Simulation summary

Compound, Symmetry, System, Method, Remark, Result
CdZnSeTe, R3m, -, GW (G0W0 from r²SCAN), -, calculated maximum gap around the Fermi energy 0.671 eV; calculated E_LUMO − E_HOMO 0.671 eV
Cu2Au(110) surface, "I4/mmm, no. 139", slab thickness = 6.5 Å, WC, -, density of electronic states g(E) within roughly 0.2 eV on either side of the Fermi level 0.260 states/eV per atom
Hg5ZnSeTe5, P1, "Br substituting for Te (site 2 of 5), 1 in 15", HSE06, -, calculated E_LUMO − E_HOMO 0.000 eV
Al2Ga3As3Sb2(010) surface, "Cm, no. 8", slab thickness = 6.2 Å, HISS+SOC, -, electron affinity (EA) 4.7 eV
NaMg2AlSe4, I-42m, "(100) surface, 6.3 Å film", r2SCAN, -, E_surf 0.6 J m⁻²
Ni4Fe3, "Immm, no. 71", -, EAM (force field), -, "VRH shear modulus G 114.0 GPa; VRH-averaged elastic modulus E 296.9 GPa; Poisson's ratio (Voigt–Reuss–Hill average) 0.303; longitudinal wave velocity of the polycrystalline aggregate 6.641 km/s; speed of sound (shear waves, polycrystal) 3.533 km/s; Debye temperature from elastic constants 537.5 K"
Ni2CoV2Si4(100) surface, "I4mm, no. 107", slab thickness = 5.7 Å, PBEsol, -, avg. NN distance rNN 2.285 Å; vertical distance between the film's topmost and bottommost nuclei 4.299 Å; separation of the closest pair of atoms 2.151 Å
LaBa2O3(001) surface, "Immm, no. 71", slab thickness = 11.5 Å, HSE06, -, density of electronic states g(E) within roughly 0.2 eV on either side of the Fermi level 0.269 states/eV per atom
ZrSeS, "Imma, no. 74", -, GFN1-xTB (tight binding), -, bulk elastic modulus 26 GPa
IrBaGe(100) surface, "P4/nmm, no. 129", slab thickness = 6.3 Å, r2SCAN, -, vacuum work function 2.4 eV
Fe2CrCSn, "P4/mmm, no. 123", -, PBEsol, -, c13 113.4 GPa; c33 485.4 GPa; c44 99.04 GPa; maximum local spin moment 1.065 Bohr magnetons; Poisson's ratio (Voigt–Reuss–Hill average) 0.258
NiPtFe2, "R-3m, no. 166", -, r2SCAN, without LO-TO splitting, highest optical phonon frequency at Γ 262 cm⁻¹
GaCrSe3, "Cc, no. 9", "Cr-site Pb (Pb_Cr), 1 of 6 replaced", rVV10, -, energy of substitution 0.9 eV
CuPtNb, "P-6m2, no. 187", "neutral Nb vacancy (V_Nb), 36 atoms per supercell, pure elements as reference", r2SCAN, doubtful, energy of formation 3.3 eV
Nb3TaC2, "Pmn21, no. 31", -, r²SCAN+rVV10, -, calculated VBM–CBM gap 0.0 eV
GaInSeTe, "P3m1, no. 156", "sheet, layer count 1", r²SCAN+D3(BJ)-ATM, doubtful, electron affinity (EA) 4.6 eV